Au2TeS in Cm was studied in r²SCAN, where its ρ equals 8.87 g/cm^3, its formation energy with respect to competing phases equals 19 meV atom⁻¹ and its cohesive energy (E_coh) equals 3.12 eV atom⁻¹.
Within r²SCAN, interstitial B in HfZr4N5 in I4/m is found to have a change in total cell magnetisation on addition of one boron atom of 0.00 μB.